First-principles data

compound & symmetry & method & fractional contribution of the wave-like channel to κph at T = 300 K (BTE, HSE06 force constants) [%] & ratio of maximum to minimum directional lattice thermal conductivity at 300 K from the Boltzmann transport equation with HSE06 & HSE06 Boltzmann-transport lattice thermal conductivity κl along the poorest-conducting direction at 300 K [W m⁻¹ K⁻¹] & HSE06 mean relative line width of the phonon modes at 300 K from the Peierls-Boltzmann equation [%] & average lattice thermal conductivity at 300 K from the Boltzmann transport equation (HSE06) [W m⁻¹ K⁻¹] & average lattice thermal conductivity at 300 K for a grain size of 20 nm (HSE06) [W m⁻¹ K⁻¹] \\
\hline
ilmenite-type ZnSnO3 & R-3 & Boltzmann equation in the hybrid HSE06 & 5.63 & 1.45 & 4.96 & 2.41 & 6.44 & 2.82 \\